Computed values

According to a mean-field microkinetic model on rev-vdW-DF2 (worse than guessing on published processes), thermal ALD, film: WSi$_2$, starting surface: tetragonal WSi$_2$(112), Si-terminated, pulse sequence: WO$_2$Cl$_2$, SiCl$_4$, H$_2$ (doses: 10 Pa for 2 s then 100 Pa for 10 s then 100 Pa for 10 s, with 5 s purges) (remark: this model missed its lab check; some by-products' volatility is assumed; saturation is unsure, as dense layers rebuild the surface; no growth of WSi2, with solid SiO2 favoured; that may be false, as this functional puts deposition too far uphill) has a net Si growth per cycle (300 °C) of -0.0052 atoms/nm², a net W growth per cycle (300 °C) of 0.00 atoms/nm², a net Si growth per cycle (400 °C) of -0.0084 atoms/nm² and a net W growth per cycle (400 °C) of 0.00 atoms/nm².
According to a mean-field microkinetic model on rev-vdW-DF2 (worse than guessing on published processes), the TiI₄/SiH₃CH₃ thermal ALD process for TiSi on Si-terminated TiSi(210) (b < c < a setting) (doses: 10 Pa for 2 s then 100 Pa for 10 s, with 5 s purges) (remark: this model missed its lab check; saturation is unsure, as dense layers rebuild the surface; no growth of TiSi, with solid C favoured; that may be false, as this functional puts deposition too far uphill) has a net Si growth per cycle (400 °C) of 0.00 atoms/nm² and a net Ti growth per cycle (400 °C) of 0.00 atoms/nm².
According to a mean-field microkinetic model on r²SCAN+rVV10//rev-vdW-DF2 (worse than guessing on published processes), thermal ALD of TiSi2 on Si/Ti-terminated C54-TiSi2(131) (axes a < b < c) from TiI4, then Si3H8 (doses: 10 Pa for 2 s then 100 Pa for 10 s, with 5 s purges) (remark: this model missed its lab check; some by-products' volatility is assumed; no growth of TiSi2; that may be false, as this functional puts deposition too far uphill) has a net Si growth per cycle (100 °C) of 0.00 atoms/nm², a net Ti growth per cycle (100 °C) of 0.00 atoms/nm², a net Si growth per cycle (200 °C) of 0.00 atoms/nm², a net Ti growth per cycle (200 °C) of 0.00 atoms/nm², a net Si growth per cycle (300 °C) of 0.0055 atoms/nm² and a net Ti growth per cycle (300 °C) of 0.00 atoms/nm².
At the level of a mean-field microkinetic model on rev-vdW-DF2 (worse than guessing on published processes), thermal ALD of ZrSi2 on Si-terminated ZrSi2(021) (axes c < a < b) from Zr(CH3O)(MeCp)2(CH3), then Si3H8 (doses: 10 Pa for 2 s then 100 Pa for 10 s, with 5 s purges) (remark: this model missed its lab check; the model has no sink for the precursor's carbon, so any that stays limits growth; no growth of ZrSi2, with solid SiC favoured; that may be false, as this functional puts deposition too far uphill) shows a net Si growth per cycle (400 °C) of 0.00 atoms/nm² and a net Zr growth per cycle (400 °C) of 0.00 atoms/nm².
According to a mean-field microkinetic model on rev-vdW-DF2 (worse than guessing on published processes), thermal ALD of IrSi on Si-terminated IrSi(011) (axes b < a < c) from Ir(EtCp)(cod), then SiCl4, then H2 (doses: 10 Pa for 2 s then 100 Pa for 10 s then 100 Pa for 10 s, with 5 s purges, cod: 1,5-cyclooctadiene) (remark: this model missed its lab check; growth from the precursor alone may be false; the model has no sink for the precursor's carbon, so any that stays limits growth; no growth of IrSi, with solid C favoured; that may be false, as this functional puts deposition too far uphill) has a net Si growth per cycle (300 °C) of 0.0051 atoms/nm².
At the level of a mean-field microkinetic model on r²SCAN+rVV10//rev-vdW-DF2 (worse than guessing on published processes), thermal ALD of Ti5Si3 on Si/Ti-terminated Ti5Si3(0001) from Ti(N(CH3)2)2Cl2, then Si2H6 (doses: 10 Pa for 2 s then 100 Pa for 10 s, with 5 s purges) (remark: this model missed its lab check; growth from the precursor alone may be false; the model has no sink for the precursor's carbon, so any that stays limits growth; no growth of Ti5Si3, with solid Ti2N favoured; that may be false, as this functional puts deposition too far uphill) shows a net Si growth per cycle (100 °C) of 0.00 atoms/nm² and a net Ti growth per cycle (100 °C) of 0.00 atoms/nm².
According to a mean-field microkinetic model on rev-vdW-DF2 (worse than guessing on published processes), thermal ALD of TaSi2 on Si-terminated TaSi2(10-12) from TaH3Cp2, then SiH3Cl (doses: 10 Pa for 2 s then 100 Pa for 10 s, with 5 s purges) (remark: this model missed its lab check; the model has no sink for the precursor's carbon, so any that stays limits growth; saturation is unsure, as dense layers rebuild the surface; no growth of TaSi2, with solid SiC favoured; that may be false, as this functional puts deposition too far uphill) has a net Si growth per cycle (100 °C) of 0.00 atoms/nm², a net Ta growth per cycle (100 °C) of 0.00 atoms/nm², a net Si growth per cycle (200 °C) of 0.00 atoms/nm², a net Ta growth per cycle (200 °C) of 0.00 atoms/nm², a net Si growth per cycle (300 °C) of 0.00 atoms/nm² and a net Ta growth per cycle (300 °C) of 0.00 atoms/nm².